First-principles data

We ran PBE0-D3(BJ)//ωB97X-D3(BJ) on the gas-phase dissociative electron attachment e⁻ + InCl(OtBu) → InCl + OtBu⁻ (remark: not checked against measurements) and found that its thermochemical threshold Eth(0 K) is -0.54 eV. When the gas-phase dissociative ionization e⁻ + InMe3(PMe3) → InMe3⁺ + PMe3 + 2 e⁻ is calculated with ωB97M-V//ωB97X-D3(BJ) (remark: not checked against measurements), the thermochemical threshold Eth(0 K) is 8.76 eV. When the gas-phase dissociative electron attachment e⁻ + n-C3F7OCF=CF2 → CF3CF2CFOCFCF2 + F⁻ (parent molecule: perfluoro(propyl vinyl ether)) is calculated with r2SCAN-D4//ωB97X-D3(BJ) (remark: not checked against measurements), the thermochemical threshold Eth(0 K) is 1.73 eV. We ran CCSD(T)//ωB97X-D3(BJ) on the gas-phase dissociative ionization e⁻ + InCl(OEt) → InCl + OEt⁺ (rearranged) + 2 e⁻ (remark: not checked against measurements) and found that its thermochemical threshold Eth(0 K) is 7.37 eV.